First-principles data

## PbMgZn₂Se₂Te₂ (Cm, #8)
r2SCAN results
ΔHf: -0.72 eV/atom

## ordered Rb₀.₅Li₀.₅Br (P4/nmm, #129)
PBEsol results
ΔHf: -1.76 eV/atom

## ordered GeS₀.₂Se₀.₈ (C2/m, #12)
PBEsol results
ΔHf: -0.25 eV/atom

## MnCr₂CuN (P4/mmm, #123)
HSE06 results
ΔHf: -0.05 eV/atom

## TaNbCo₄Al₆ (I4/mmm, #139)
r2SCAN results
ΔHf: -0.46 eV/atom

## NbVPd₈ (Cmmm, #65)
PBEsol results
ΔHf: -0.20 eV/atom

## SrTa₂O₆ (strontium metatantalate) (P4/mmm, #123)
GAM results
ΔHf: -2.56 eV/atom

## MgCuP (P4/nmm)
r2SCAN results
ΔHf: -0.49 eV/atom

## As₂Te₂Se (Immm, #71)
r2SCAN+SOC results
ΔHf: 0.06 eV/atom

## Nb₂VAlN₂ (Imm2, #44)
r2SCAN results
ΔHf: -0.74 eV/atom

## ScRhAu₂ (P4/mmm, #123)
LDA results
ΔHf: -0.74 eV/atom

## K₃AuC₄N₄ (R3c, #161)
PET-OMat-S (machine-learned potential) results
ΔHf: -0.23 eV/atom

## Cd₂Mg₃S₃Se₂ (R3m, #160)
HSE06 results
ΔHf: -1.21 eV/atom

## ZrMo₂AlN₄ (P3m1, #156)
HSE06 results
remark: doubtful: it includes the strain energy of another functional's geometry
ΔHf: -0.58 eV/atom

## MgRh6Si4 (P-6m2)
PET-MAD-S 1.6 (machine-learned potential) results
ΔHf: -0.84 eV/atom

## CdInAlO₄ (Imma, #74)
LDA results
remark: doubtful: it includes the strain energy of another functional's geometry
ΔHf: -2.16 eV/atom

## Hg₂SnGeAs₃P (P1, #1)
PBEsol results
ΔHf: 0.02 eV/atom

## MgTiAu2 (P63/mmc)
HSE06 results
remark: doubtful: it includes the strain energy of another functional's geometry
ΔHf: -0.36 eV/atom

## ordered PbS₀.₄Se₀.₆ (I4/mmm, #139)
PET-OMAD-S (machine-learned potential) results
ΔHf: -0.53 eV/atom

## NbMo₄Pt₂Rh (P-4m2, #115)
r2SCAN results
ΔHf: -0.24 eV/atom

## Sc₃PtZn₂ (P-3m1, #164)
PBEsol results
ΔHf: -0.69 eV/atom

## Mg₃ZnSe₂Te₂ (Amm2, #38)
PET-OMAD-S (machine-learned potential) results
ΔHf: -0.87 eV/atom

## Hf2N2Se (Immm)
r2SCAN+D3(BJ) results
ΔHf: -1.88 eV/atom

## Mg₃Mn₂FePt₆ (Cmmm, #65)
PBEsol results
remark: not the ground state; doubtful: it relaxed to a cell whose proportions differ from the given one's by over 8%
ΔHf: -0.50 eV/atom